First-principles data

compound; method; remark; C-N distance in the transition state (breaking bond) [Å]; magnitude of the transition state's imaginary frequency (rigid slab) [cm-1]; net Bader charge on the adsorbate in the transition state [e]; zero-point correction to the forward barrier [eV]
CH2NH* → CH2* + NH* on Rh(111); rev-vdW-DF2; -; 2.04; 540; -0.50; -0.11
CH3NH2* → CH3* + NH2* on Mo(321); rev-vdW-DF2; -; 2.05; 500; -0.36; -0.21
CH3NH2* → CH3* + NH2* reaction on silicon-terminated MnP-type RhSi(011) (axes b < a < c); rev-vdW-DF2; -; 2.29; 471; -0.43; -0.18
CH3NCH(ads) → CH3N(ads) + CH(ads) on mixed-terminated (Al/Co) CoAl(110); rev-vdW-DF2; -; 1.91; 456; -1.66; -0.08
CNC(CH2)NC* → CH2CNC* + CN* on Ni(111); rev-vdW-DF2; -; 1.92; 356; -1.11; -0.12
decomposition of adsorbed CNH to adsorbed NH and adsorbed atomic carbon on Co/Si-terminated CoSi2(110); rev-vdW-DF2; -; 2.08; 349; -2.73; 0.01
the reaction CNH* → NH* + C* on Hf/N-terminated HfN(100); rev-vdW-DF2; "the program warned about an electronic state; the barrier may be too low, as DFT didn't follow the whole path"; 2.26; 109; -1.47; -0.05
step with initial state CN* and final state C* + N* on Ir (211); rev-vdW-DF2; -; 2.09; 371; -1.01; -0.04
CH3NH2(ads) → CH3(ads) + NH2(ads) on mixed-terminated (Al/Ni) NiAl(110); rev-vdW-DF2; -; 2.39; 481; -0.50; -0.22
dissociation step *CNH → *NH + *C on the Al-terminated (110) facet of Al3Ti; rev-vdW-DF2; -; 1.80; 381; -2.89; -0.06
CH2NH(ads) → CH2(ads) + NH(ads) on Mo5Si3(110) with Si termination; rev-vdW-DF2; a much lower path may exist; 1.87; 525; -1.49; -0.09
the reaction CH2NH* → CH2* + NH* on Al-terminated Al3Ta(110); rev-vdW-DF2; -; 2.20; 383; -1.89; -0.11
CH3C(CH2)(CH3)N(a) → CH3C(CH2)CH3(a) + N(a) on the Si-terminated (112) face of the tetragonal polymorph of WSi2; rev-vdW-DF2; -; 2.64; 31; -2.05; -0.08
dissociation of adsorbed CCN into C2* and N* on Si-terminated C54 TiSi2(111); rev-vdW-DF2; "the surface itself rearranges; a much lower path may exist"; 1.82; 476; -3.69; -0.05
CH3C(N)(O)N* → CH3C(O)N* + N* on Cu(111); rev-vdW-DF2; -; 1.78; 351; -1.75; -0.02
the reaction CN* → C* + N* on Ru(0001); rev-vdW-DF2; the barrier may be too low, as DFT didn't follow the whole path; 1.90; 304; -1.17; -0.06
the reaction CN* → C* + N* on Al/Ir-terminated IrAl(110); rev-vdW-DF2; -; 2.03; 396; -1.90; -0.07
the reaction CH2N* → CH2* + N* on Si-terminated HfSi(210) (axes b < c < a); rev-vdW-DF2; -; 2.02; 560; -2.10; -0.11
the reaction CNH* → NH* + C* on Si-terminated TaSi2(10-12); rev-vdW-DF2; the barrier may be far too high, as the path may not begin at the reactant's lowest pose; 2.02; 355; -2.50; -0.10